Formula & Space group & System & Method & Remark & Result \\
\hline
MnCoNi$_{14}$ & No. 38 & uniaxial strain ε = -3.6% along [010] & r2SCAN & - & longest Co–neighbour distance in the first coordination sphere 2.494 Å; mean transverse strain ε$_{trans}$ 0.964 % \\
Y2CoMnCSi2 & Cm & -3% uniaxial strain along [001] & r2SCAN & - & longest Co–neighbour distance in the first coordination sphere 1.826 Å; mean transverse strain ε$_{trans}$ 0.768 % \\
Zr$_{2}$CoSi$_{2}$ & No. 12 & uniaxial strain ε = -1.5% along [001] & r2SCAN & - & longest Co–neighbour distance in the first coordination sphere 2.396 Å; mean transverse strain ε$_{trans}$ 0.379 % \\
Mn$_{2}$CoS$_{2}$O$_{4}$ & No. 8 & uniaxial strain ε = +0.8% along [010] & r2SCAN+rVV10 & - & longest Co–neighbour distance in the first coordination sphere 1.903 Å; mean transverse strain ε$_{trans}$ -0.248 % \\
Ca$_{2}$CoNi$_{3}$ & No. 12 & uniaxial strain ε = +2.4% along [010] & PBEsol & - & longest Co–neighbour distance in the first coordination sphere 2.485 Å; mean transverse strain ε$_{trans}$ -0.617 % \\
Cu$_{3}$Co$_{4}$Ni$_{5}$ & No. 25 & at p = 15 GPa & r2SCAN & - & longest Co–neighbour distance in the first coordination sphere 2.488 Å; relative change in volume ΔV/V$_{0}$ -6.542 % \\
Co$_{3}$Au$_{3}$Sn$_{2}$ & No. 6 & uniaxial strain ε = -2% along [010] & PBEsol & - & longest Co–neighbour distance in the first coordination sphere 3.457 Å; mean transverse strain ε$_{trans}$ 1.142 % \\
V$_{3}$Mn$_{2}$ReCo$_{3}$Pt$_{3}$ & No. 2 & -1.5% biaxial strain parallel to (100) & PBEsol & doubtful & longest Co–neighbour distance in the first coordination sphere 2.649 Å; out-of-plane strain ε$_{⊥}$ for the (100) orientation 0.964 % \\
Zr$_{2}$CoGe$_{2}$ & No. 12 & at p = 15 GPa & r2SCAN & - & longest Co–neighbour distance in the first coordination sphere 2.380 Å; relative change in volume ΔV/V$_{0}$ -7.831 % \\
CoIrPt4Al8 & C2/m & -1.6% biaxial strain in the (010) plane & r2SCAN & - & longest Co–neighbour distance in the first coordination sphere 2.938 Å; out-of-plane strain ε$_{⊥}$ for the (010) orientation 1.189 % \\
Mn$_{3}$Co$_{5}$ & No. 25 & +3% biaxial strain parallel to (001) & PBEsol & - & longest Co–neighbour distance in the first coordination sphere 2.492 Å; out-of-plane strain ε$_{⊥}$ for the (001) orientation -1.744 % \\
PdCo3SiGe3 & Cm & -1.6% biaxial strain in the (100) plane & r2SCAN & - & longest Co–neighbour distance in the first coordination sphere 2.821 Å; out-of-plane strain ε$_{⊥}$ for the (100) orientation 1.929 % \\
Fe2Co2Cu5Au3 & Cm & -1.5% biaxial strain in the (001) plane & PBEsol & - & longest Co–neighbour distance in the first coordination sphere 2.886 Å; out-of-plane strain ε$_{⊥}$ for the (001) orientation 1.981 % \\
CoNi$_{3}$Si$_{8}$ & No. 65 & +2.25% biaxial strain parallel to (010) & r2SCAN & - & longest Co–neighbour distance in the first coordination sphere 2.318 Å; out-of-plane strain ε$_{⊥}$ for the (010) orientation -2.500 % \\
Ti$_{2}$Ta$_{2}$CoAl$_{7}$ & No. 44 & -0.5% biaxial strain parallel to (001) & PBEsol & - & longest Co–neighbour distance in the first coordination sphere 2.764 Å; out-of-plane strain ε$_{⊥}$ for the (001) orientation 0.424 % \\
Co$_{2}$NiCu$_{2}$ & No. 12 & uniaxial strain ε = -1% along [010] & PBEsol & - & longest Co–neighbour distance in the first coordination sphere 2.539 Å; mean transverse strain ε$_{trans}$ 0.299 % \\
Nb$_{2}$Co$_{7}$ & No. 12 & -0.8% biaxial strain parallel to (100) & PBEsol & - & longest Co–neighbour distance in the first coordination sphere 2.747 Å; out-of-plane strain ε$_{⊥}$ for the (100) orientation 1.056 % \\
Rh2Co3 & Fmmm & - & PBEsol & - & longest Co–neighbour distance in the first coordination sphere 3.048 Å \\
W$_{2}$CoIr & No. 51 & -1.5% biaxial strain parallel to (010) & r2SCAN & - & longest Co–neighbour distance in the first coordination sphere 2.728 Å; out-of-plane strain ε$_{⊥}$ for the (010) orientation 1.080 % \\
FeCoPd4Ni5 & Cm & +3% biaxial strain in the (001) plane & PBEsol & - & longest Co–neighbour distance in the first coordination sphere 2.720 Å; out-of-plane strain ε$_{⊥}$ for the (001) orientation -2.861 % \\
MoWCoNi$_{2}$Si$_{4}$ & No. 5 & at p = 4 GPa & r2SCAN & - & longest Co–neighbour distance in the first coordination sphere 2.525 Å; relative change in volume ΔV/V$_{0}$ -1.949 % \\
MnCo$_{2}$Zn$_{3}$ & No. 65 & +1% biaxial strain parallel to (001) & PBEsol & - & longest Co–neighbour distance in the first coordination sphere 2.594 Å; out-of-plane strain ε$_{⊥}$ for the (001) orientation -1.431 % \\
CoNiCu$_{3}$ & No. 44 & at p = 10 GPa & PBEsol & - & longest Co–neighbour distance in the first coordination sphere 2.475 Å; relative change in volume ΔV/V$_{0}$ -4.626 % \\
Co2C & Pnnm & -2.25% uniaxial strain along [100] & r2SCAN & - & longest Co–neighbour distance in the first coordination sphere 1.891 Å; mean transverse strain ε$_{trans}$ 0.811 % \\
NiCo$_{3}$Si$_{8}$ & No. 65 & -2.4% biaxial strain parallel to (001) & r2SCAN & - & longest Co–neighbour distance in the first coordination sphere 2.296 Å; out-of-plane strain ε$_{⊥}$ for the (001) orientation 1.946 % \\
Ta4CoCu3Al4 & Amm2 & - & r2SCAN & - & longest Co–neighbour distance in the first coordination sphere 2.900 Å \\
TaMoIr$_{2}$Co$_{4}$ & No. 65 & uniaxial strain ε = -1.5% along [001] & PBEsol & - & longest Co–neighbour distance in the first coordination sphere 2.651 Å; mean transverse strain ε$_{trans}$ 0.516 % \\
CoIrGe$_{2}$ & No. 4 & uniaxial strain ε = +1.6% along [001] & r2SCAN & - & longest Co–neighbour distance in the first coordination sphere 3.039 Å; mean transverse strain ε$_{trans}$ -0.725 % \\
FeCoSi & No. 62 & +1.2% biaxial strain parallel to (010) & PBEsol & - & longest Co–neighbour distance in the first coordination sphere 2.744 Å; out-of-plane strain ε$_{⊥}$ for the (010) orientation -0.925 % \\
CoPdNi & No. 44 & -0.8% biaxial strain parallel to (001) & PBEsol & - & longest Co–neighbour distance in the first coordination sphere 2.766 Å; out-of-plane strain ε$_{⊥}$ for the (001) orientation 0.788 % \\
ScTaCoSi$_{2}$ & No. 12 & at p = 4 GPa & r2SCAN & - & longest Co–neighbour distance in the first coordination sphere 2.286 Å; relative change in volume ΔV/V$_{0}$ -2.130 % \\
V$_{6}$MnCo & No. 65 & -0.75% biaxial strain parallel to (010) & r2SCAN & - & longest Co–neighbour distance in the first coordination sphere 2.524 Å; out-of-plane strain ε$_{⊥}$ for the (010) orientation 0.500 % \\